Calculated properties

Calculations on the Cl(O) defect in O5V2 (space group C2/m, monoclinic) (4i site at (0.15, 0, 0.48)) with r2SCAN+rVV10 with HSE06 band edges (remark: further charges may be stable) yield a (0/+1) donor level above the valence band of 2.67 eV and a (0/+1) donor level below the conduction band of 0.47 eV.

With HSE06, we obtain for the Zr(Si)-Zr(Si) complex in quartz (O2Si) (space group P3_221, trigonal) a (0/+1) donor level above the valence band of 0.72 eV, a (0/+1) donor level below the conduction band of 7.06 eV, a (-1/0) acceptor level above the valence band of 6.97 eV and a (-1/0) acceptor level below the conduction band of 0.82 eV.

With HSE06, we obtain for the O(i) defect in Ba2F4O3W (space group Cc, monoclinic) a (+1/+2) double donor level above the valence band of 1.07 eV, a (+1/+2) double donor level below the conduction band of 4.23 eV, a (0/+1) donor level above the valence band of 1.53 eV, a (0/+1) donor level below the conduction band of 3.77 eV, a (-2/0) transition level above the valence band of 3.73 eV and a (-2/0) transition level below the conduction band of 1.56 eV.

With HSE06, we obtain for the F(O)-N(O) complex in θ-Al2O3 a (+1/+2) double donor level above the valence band of 0.76 eV, a (+1/+2) double donor level below the conduction band of 5.81 eV, a (0/+1) donor level above the valence band of 1.83 eV, a (0/+1) donor level below the conduction band of 4.74 eV, a (-2/0) transition level above the valence band of 6.47 eV and a (-2/0) transition level below the conduction band of 0.10 eV.

Calculations on the Ho(Ba) defect in Ba2S4Ti (space group Pnma, orthorhombic) (4c site (0.02, 0.25, 0.17)) with HSE06 (remark: further charges may be stable; 4f levels left out) yield a (0/+1) donor level above the valence band of 2.54 eV and a (0/+1) donor level below the conduction band of 0.42 eV.

With PBE0, we obtain for the Li(Be)-V(Be) complex in bromellite (BeO) (remark: Li_Be–v_Be(+2) can rearrange into a lower defect; the host may rearrange around Li_Be–v_Be(+2); Li_Be–v_Be(+1) can rearrange into a lower defect; Li_Be–v_Be can rearrange into a lower defect) a (+1/+2) double donor level above the valence band of 0.47 eV.

With r2SCAN with HSE06 band edges, we obtain for the F(S) defect in BaPd2S4 (space group P2_1/m, monoclinic) (2e site (0.8, 0.25, 0.51)) a (0/+1) donor level above the valence band of 0.16 eV, a (0/+1) donor level below the conduction band of 1.62 eV, a (-1/0) acceptor level above the valence band of 0.93 eV and a (-1/0) acceptor level below the conduction band of 0.85 eV.

With HSE06, we obtain for the N(S) defect in PbFCl-type FNdS (remark: 4f levels left out) a (+1/+2) double donor level above the valence band of 0.93 eV, a (+1/+2) double donor level below the conduction band of 1.23 eV, a (-1/+1) transition level above the valence band of 1.18 eV and a (-1/+1) transition level below the conduction band of 0.98 eV.

Calculations on Ba on Si's site in 4H-SiC (space group P63mc) (site 2a at 0 0 0) with HSE06 yield a (+1/+2) double donor level above the valence band of 0.53 eV, a (+1/+2) double donor level below the conduction band of 2.61 eV, a (0/+1) donor level above the valence band of 1.12 eV, a (0/+1) donor level below the conduction band of 2.02 eV, a (-1/0) acceptor level above the valence band of 1.43 eV and a (-1/0) acceptor level below the conduction band of 1.71 eV.

Calculations on the V(S) defect in Ga4LaNaS8 (space group Fddd, orthorhombic) (32h position, fractional coordinates 0.0, 0.0, 0.58) with r2SCAN with HSE06 band edges (remark: further charges may be stable) yield a (0/+2) transition level above the valence band of 1.70 eV, a (0/+2) transition level below the conduction band of 1.52 eV, a (-1/0) acceptor level above the valence band of 2.90 eV, a (-1/0) acceptor level below the conduction band of 0.32 eV, a (-2/-1) double acceptor level above the valence band of 2.99 eV and a (-2/-1) double acceptor level below the conduction band of 0.23 eV.

Calculations on interstitial H in Rb2ZnH4 (space group Pnma) with HSE06 yield a (-1/+1) transition level above the valence band of 3.27 eV and a (-1/+1) transition level below the conduction band of 1.92 eV.

With HSE06, we obtain for the Te(Zn) defect in MgTe2Zn (space group I-42d, tetragonal) (remark: further charges may be stable) a (+1/+2) double donor level above the valence band of 0.31 eV, a (+1/+2) double donor level below the conduction band of 2.48 eV, a (0/+1) donor level above the valence band of 0.61 eV, a (0/+1) donor level below the conduction band of 2.18 eV, a (-2/0) transition level above the valence band of 1.71 eV and a (-2/0) transition level below the conduction band of 1.08 eV.

Calculations on the V(As) defect in Al2AsSb (space group I-42d, tetragonal) with r2SCAN+rVV10 with HSE06 band edges yield a (0/+1) donor level above the valence band of 0.74 eV, a (0/+1) donor level below the conduction band of 1.09 eV, a (-1/0) acceptor level above the valence band of 0.78 eV and a (-1/0) acceptor level below the conduction band of 1.05 eV.

With PBE0, we obtain for Mg on Zn's site next to N on O's site in InGaZnO4 (space group P2/m) (an ordered alloy) (remark: Mg_Zn–N_O(+5) has rearranged away from the named sites; Mg_Zn–N_O(+5) may not be converged; Mg_Zn–N_O(+4) has rearranged away from the named sites; Mg_Zn–N_O(+4) may not be converged) a (+4/+5) transition level above the valence band of 0.69 eV.

Calculations on the V(C) defect in C11H16Cl3N5Pd (space group P-1, triclinic) with HSE06 yield a (-1/0) acceptor level above the valence band of 1.45 eV, a (-1/0) acceptor level below the conduction band of 2.41 eV, a (-2/-1) double acceptor level above the valence band of 3.61 eV and a (-2/-1) double acceptor level below the conduction band of 0.26 eV.

Calculations on C on O's site in beta-Li3TaO4 (space group C2/c) (site 8f at 0.17 0.38 0.86) with HSE06 yield a (-2/-1) double acceptor level above the valence band of 3.33 eV and a (-2/-1) double acceptor level below the conduction band of 2.89 eV.